Crystal, Space group, Case, Method, CBM depth below vacuum [eV]
GaPSe4(100), No. 82, t_film = 9.0 Å, PBE, 4.6
monoclinic InGaO3, C2/m, "(001) surface, 17.7 Å film", r2SCANh, 5.4